First-principles data

PET-MAD-S 1.6+D3(BJ) (machine-learned potential) gives a substitutional chlorine impurity at the tellurium site in ordered MoS₀.₅SeTe₀.₅ (P3m1) (under +1.6% of biaxial strain in the (0001) plane, 1 in 4) a substitution energy E_sub of -0.7 eV.

DFT-PBE predicts that a substitutional indium impurity at the zinc site (3-fold site) in ordered ZnSn₀.₅Si₀.₅O₃ (R3) (1 in 8) has a substitution energy E_sub of 1.3 eV.

MACE-MPA-0 (machine-learned potential) gives Mg substituting for In in wurtzite InN (P63mc) (1 in 18) a substitution energy E_sub of -1.4 eV.

PET-MAD-S 1.6 (machine-learned potential) gives a substitutional arsenic impurity at the selenium site in tantalum diselenide (P6₃/mmc) (1 in 16) (remark: doubtful: it includes the strain energy of another functional's geometry) a substitution energy E_sub of 1.5 eV.

DFT-PBE predicts that a substitutional tin impurity at the niobium site (14-fold site) in TiNb₂Mo₄ (Cm) (1 in 8) (remark: doubtful: it includes the strain energy of another functional's geometry) has a substitution energy E_sub of 0.0 eV.

DFT-PBE gives a substitutional cobalt impurity at the lithium site in LiSrSbS₃ (P2₁/c) (1 in 4) a substitution energy E_sub of 2.9 eV.

LDA+SOC predicts that Ta substituting for Y in YB2C2 (P4/mbm) (1 in 8) has a substitution energy E_sub of 3.5 eV.

MACE-MPA-0 (machine-learned potential) gives a substitutional aluminum impurity at the vanadium site in a sheet of vanadium diselenide (under +1.6% of biaxial strain in its plane, 1 in 12) (remark: not the ground state) a substitution energy E_sub of 0.8 eV.

DFT (r2SCAN) gives a substitutional chlorine impurity at the oxygen site (6-fold site) in ordered SrHf₀.₅Zr₀.₅O₃ (I4/m) (1 in 24) (remark: doubtful: it includes the strain energy of another functional's geometry) a substitution energy E_sub of 5.2 eV.

DFT-PBEsol predicts that In substituting for Li (next to 4 Ag and 4 Li) in Li4Ag2PbBi (R3m) (1 in 16) (remark: doubtful) has a substitution energy E_sub of 0.9 eV.

DFT (r2SCAN) predicts that a substitutional bismuth impurity at the tin site in PbSnSeTe (R3m) (1 in 7) (remark: doubtful: it includes the strain energy of another functional's geometry) has a substitution energy E_sub of 0.6 eV.

DFT (r2SCAN) predicts that B substituting for C (next to 1 Si and 3 Ti) in TiSiC2 (R3m) (1 in 14) has a substitution energy E_sub of 2.6 eV.